Simulation summary

Calculations on the reaction CH3C(CH2)CHC(CH3)CH2O* → dmpd* + O* on Ru(10-11) (dmpd: 2,4-dimethylpentadienyl) with RPBE//rev-vdW-DF2 yield a forward activation barrier from the adsorbed reactant of 0.63 eV. Calculations on the surface reaction Al(CH2CHCH2)I2_ads → AlI2_ads + CH2CHCH2_ads at the Al/Ir-terminated (110) surface of IrAl with optB88-vdW//rev-vdW-DF2 (remark: the same calculation in rev-vdW-DF2 missed its lab check) yield a forward activation barrier from the adsorbed reactant of 0.88 eV and an E_TS − E(gas-phase reactant) of -2.68 eV. With RPBE//rev-vdW-DF2, we obtain for the reaction IrO(cod)* → IrO* + cod* on Ir(211) (cod: 1,5-cyclooctadiene) a forward activation barrier from the adsorbed reactant of 0.87 eV. With rev-vdW-DF2, we obtain for MoOCl(ad) → MoCl(ad) + O(ad) on β-Mo2N(001) (Mo/N-terminated) (remark: this method missed its lab check) a forward activation barrier from the adsorbed reactant of 1.77 eV. Calculations on CH2NH(ads) → CH2N(ads) + H(ads) on NiSi(111) with mixed Ni/Si termination with r2SCAN+rVV10//rev-vdW-DF2 (remark: the same calculation in rev-vdW-DF2 missed its lab check) yield a forward activation barrier from the adsorbed reactant of 1.61 eV and an E_TS − E(gas-phase reactant) of -1.16 eV. Calculations on the reaction Mo(CH2CHCH2)Cp(CO)* → MoCp(CO)* + CH2CHCH2* on Mo(111) with optB88-vdW//rev-vdW-DF2 (remark: the same calculation in rev-vdW-DF2 missed its lab check; further bonds break past the saddle) yield a forward activation barrier from the adsorbed reactant of 0.39 eV. Calculations on acetylacetonate release Rh(C2H4)2(acac)* → Rh(C2H4)2* + acac* on rhodium (211) (acac: acetylacetonate) with rev-vdW-DF2 (remark: this method missed its lab check) yield a forward activation barrier from the adsorbed reactant of 0.44 eV and an E_TS − E(gas-phase reactant) of -2.32 eV. With rev-vdW-DF2, we obtain for the reaction Ti(CH3)(Cp)* → Ti(Cp)* + CH3* on Al-terminated Al3Ti(110) (remark: this method missed its lab check) a forward activation barrier from the adsorbed reactant of 0.30 eV. Calculations on the reaction NiO(Cp)* → NiO* + (Cp)* on Ni(111) with rev-vdW-DF2 (remark: this method missed its lab check) yield a forward activation barrier from the adsorbed reactant of 0.46 eV. Calculations on the reaction Zr(Cp)* → Zr* + (Cp)* on Si-terminated ZrSi2(021) (axes c < a < b) with optB88-vdW//rev-vdW-DF2 (remark: the same calculation in rev-vdW-DF2 missed its lab check; the saddle has no imaginary mode on a rigid slab; the surface itself rearranges; DFT didn't follow the whole path) yield a forward activation barrier from the adsorbed reactant of 3.05 eV. Calculations on SiBr3CH3* → SiBr3* + CH3* on the Si-terminated (10-11) surface of hexagonal MoSi2 with RPBE//rev-vdW-DF2 (remark: the reactant is unbound in this method, so this means little) yield a forward activation barrier from the adsorbed reactant of 1.77 eV. With rev-vdW-DF2, we obtain for the reaction SiI2N(C(CH3)(NCH3))(CH3)* → SiIN(C(CH3)(NCH3))(CH3)* + I* on Co/Si-terminated CoSi(100) (remark: this method missed its lab check; the saddle has no imaginary mode on a rigid slab) a forward activation barrier from the adsorbed reactant of 0.04 eV. Calculations on the surface reaction Al(CH2CHCH2)I2_ads → AlI2_ads + CH2CHCH2_ads at the Al/Co-terminated (110) surface of CoAl with rev-vdW-DF2 (remark: this method missed its lab check; an adsorbate has partly split; close to its periodic image, so may depend on the cell's size; only an estimate, as no saddle converged) yield a forward activation barrier from the adsorbed reactant of 0.66 eV. With RPBE//rev-vdW-DF2, we obtain for the reaction CHOH* → HCO* + H* on Cu(111) a forward activation barrier from the adsorbed reactant of 0.67 eV. With rev-vdW-DF2, we obtain for the surface reaction CH2CNCH2_ads → CH2N_ads + CH2C_ads at the Al/Rh-terminated (110) surface of RhAl (remark: this method missed its lab check) a forward activation barrier from the adsorbed reactant of 1.09 eV. With r2SCAN+rVV10//rev-vdW-DF2, we obtain for SiHCl2* → SiCl2* + H* on Si-terminated TiSi(210) (b < c < a) (remark: the same calculation in rev-vdW-DF2 missed its lab check) a forward activation barrier from the adsorbed reactant of 0.47 eV. Calculations on the surface reaction Al(C2H5)Br_ads → AlBr_ads + C2H5_ads at the Al/Sc-terminated (111) surface of Al3Sc with rev-vdW-DF2 (remark: this method missed its lab check) yield a forward activation barrier from the adsorbed reactant of 1.09 eV. Calculations on CH2OH(ads) → CHOH(ads) + H(ads) on TiN(100) with mixed N/Ti termination with rev-vdW-DF2 (remark: this method missed its lab check) yield a forward activation barrier from the adsorbed reactant of 1.60 eV. With optB88-vdW//rev-vdW-DF2, we obtain for Al(CH3)ClF* -> Al(CH3)Cl* + F* on γ-TiAl(110) with Al termination (remark: the same calculation in rev-vdW-DF2 missed its lab check) a forward activation barrier from the adsorbed reactant of 0.59 eV and an E_TS − E(gas-phase reactant) of -1.23 eV. Calculations on the reaction chain-C6* → 2 CCC* on Si-terminated tetragonal WSi2(112) (chain-C6: a chain of bare carbon atoms) with r2SCAN+rVV10//rev-vdW-DF2 (remark: the same calculation in rev-vdW-DF2 missed its lab check) yield a forward activation barrier from the adsorbed reactant of 2.71 eV. With r2SCAN+rVV10//rev-vdW-DF2, we obtain for the decomposition of adsorbed TaBr4 to adsorbed TaBr3 and adsorbed Br on the nitrogen-terminated (10-11) face of ε-TaN (remark: the same calculation in rev-vdW-DF2 missed its lab check) a forward activation barrier from the adsorbed reactant of 0.19 eV. Calculations on the reaction Ti(CH3NCH2)(N(CH3)2)3* → Ti(N(CH3)2)3* + CH3NCH2* on Si-terminated C54-TiSi2(111) with rev-vdW-DF2 (remark: this method missed its lab check; the surface itself rearranges) yield a forward activation barrier from the adsorbed reactant of 1.03 eV. Calculations on loss of one Cl atom from adsorbed SiCl3F to the surface, forming SiCl2F* and Cl*, on Si-terminated Mo5Si3(110) with rev-vdW-DF2 (remark: this method missed its lab check) yield a forward activation barrier from the adsorbed reactant of 0.58 eV and an E_TS − E(gas-phase reactant) of 0.19 eV. With RPBE//rev-vdW-DF2, we obtain for the bond scission of adsorbed HCOO that gives CO2* and H* on cobalt (0001) a forward activation barrier from the adsorbed reactant of 1.07 eV. With RPBE//rev-vdW-DF2, we obtain for loss of one F atom from adsorbed SiFCH3 to the surface, forming SiCH3* and F*, on Si-terminated CoSi2(111) a forward activation barrier from the adsorbed reactant of 0.82 eV.